Computed values

| compound | space group | system | theory | remark | result |
|---|---|---|---|---|---|
| Sc5PSe4 | I4/m, No. 87 | at 8 GPa | LDA | - | calculated band gap 0.00 eV |
| Zr4NiPt3Ge4 | Pm, No. 6 | +3% uniaxial strain along [010] | PET-OMAD-S (machine-learned potential) | - | ΔE vs. the undeformed cell 6.903 meV per atom; tension-positive uniaxial stress 4.379 GPa |
| C6H9N3O2 | P21, No. 4 | - | LDA | doubtful: it includes the strain energy of another functional's geometry | heat of formation -0.51 eV per atom |
| Ca2Bi2S7 | Imma, No. 74 | on the lattice of Sr2Bi2S7 | PBEsol | doubtful | average DOS within approximately ±0.4 eV of the Fermi level 0.246 states/eV per atom |
| CaFeCoSiGe | P4mm, No. 99 | - | r²SCAN | - | net magnetic moment μ 0.44 μB per atom |
| In4N2AsSb | P-4m2, No. 115 | +1% uniaxial strain along [100] | r²SCAN | - | average DOS within approximately ±0.2 eV of the Fermi level 0.231 states/eV per atom; ΔE vs. the undeformed cell 0.262 meV per atom; tension-positive uniaxial stress 0.484 GPa |
| La6O6SeS2 | P-31m, No. 162 | - | LAK | - | calculated band gap 3.30 eV |
| CsIn4I5 | R-3m | - | HSE06 | - | heat of formation -0.80 eV per atom |